Simulation summary

Calculations on a (101)-oriented tetragonal Sn₂AlNb₅ surface in I4/mcm, No. 140 (11.6 Å slab) with hybrid DFT (HSE06) yield a work function of 4.1 eV.

With DFT (LDA), we obtain for tetragonal Al₂Co₄NbTa in P4/mmm, No. 123 (remark: doubtful: it includes the strain energy of another functional's geometry) an energy of mixing from NbCo2Al and TaCo2Al in the Fm-3m structure of -0.135 meV/atom.

Calculations on a (101)-oriented tetragonal CuTa surface in P4/nmm, No. 129 (10.4 Å slab) with HSE03 yield a work function of 4.5 eV.

With r²SCAN+D3(BJ), we obtain for Cd substituting for Ag in Ca2Pd2Ag in C2/m (1 in 6) a density of states within about 0.4 eV of the Fermi level of 0.339 states/eV per atom.

With DFT (LDA), we obtain for the (100) surface of ZnAl in P4/nmm (7.0 Å film) (remark: doubtful: it includes the strain energy of another functional's geometry) a surface energy of 1.1 J/m2.

Calculations on a neutral Al-on-Ag antisite in Co2AgAl2 in R3m (35-atom cell) with r²SCAN+rVV10 yield a density of states within about 0.4 eV of the Fermi level of 0.526 states/eV per atom, a spin polarisation near the Fermi level of -37.85 %, a net spin moment of the cell of 20.17 μB and a largest spin moment on one atom of 1.701 μB.

Calculations on monoclinic Pd₄Pt₅IrSi₅ in C2, No. 5 (two dopants in close proximity) with DFT-PBEsol yield a density of states within about 0.4 eV of the Fermi level of 0.326 states/eV per atom.

With DFT (r2SCAN), we obtain for S_As in triclinic ordered InAs₀.₂₅Sb₀.₇₅ in P1̄, No. 2 (1 out of 4) a lattice constant a of 4.205 Å, a lattice constant b of 7.294 Å, a lattice constant c of 7.415 Å, a mean distance from the doped site to its 6 nearest neighbours of 2.867 Å and a change in volume per atom of -0.085 %.

With hybrid DFT (HSE06), we obtain for neutral V_Sn in monoclinic SnNiTe₄ in P2/m, No. 10 (supercell of 24 atoms) a density of states within about 0.4 eV of the Fermi level of 0.418 states/eV per atom.

With DFT-PBEsol, we obtain for a film, in (001) orientation, of MnSnAgTe₃ (approximately 9 Å thick, indexed in the unit cell of the ordered structure) a magnetic moment of 0.7 μB/atom.

Calculations on a film, in (100) orientation, of NiPd₃Fe₂ (film thickness ca. 12 Å, Miller indices {112} referred to the underlying tetragonal lattice) with BLYP yield a magnetic moment of 1.3 μB/atom.

When undoped AlCaSiN3 (orthorhombic, Cmc21) is measured, the band gap is 4.91 eV. Calculations on neutral Heᵢ in monoclinic AlCaSiN₃ in P2₁, No. 4 (supercell of 36 atoms) with hybrid DFT (HSE06) yield a calculated widest gap near the Fermi level of 4.799 eV and a calculated gap between filled and empty levels of 4.799 eV.

Calculations on a (110)-oriented Heusler InPd₂Ti surface (4.5 Å slab) with HISS+SOC (remark: doubtful: it includes the strain energy of another functional's geometry) yield a surface energy of 1.4 J/m2.

With HISS, we obtain for a neutral Np vacancy in NpAl2 in Fd-3m (24-atom cell) (remark: doubtful: the cells may be in different spin or electronic states, so their differences needn't come from the stated change) a density of states within about 0.4 eV of the Fermi level of 0.421 states/eV per atom, a spin polarisation near the Fermi level of 14.62 %, a net spin moment of the cell of 29.1 μB and a largest spin moment on one atom of 3.910 μB.

With DFT (r2SCAN), we obtain for zinc-blende BePo in F4̄3m, No. 216 a shear modulus (Hill average) of 34.50 GPa, a Young's modulus (Hill average) of 84.35 GPa, an elastic constant C11 of 84.11 GPa, an elastic constant C12 of 33.87 GPa, an elastic constant C44 of 42.68 GPa and a Poisson's ratio (Hill average) of 0.222.

Calculations on a (100)-oriented tetragonal CuCsF₃ surface in P4/mbm, No. 127 (9.7 Å slab) with DFT (r2SCAN) (remark: doubtful) yield a magnetic moment of 0.2 μB/atom.